Calculated properties

## Pd3Se2S4 (P-1)
DFT-r2SCAN results
net magnetic moment: 0.00 μB/atom

## K2MnBr6 (Fm-3m)
DFT-PBE results
largest atomic moment: 2.94 μB
magnetisation: 0.00 T
lead of parallel spins over the best other order: -5 meV per magnetic atom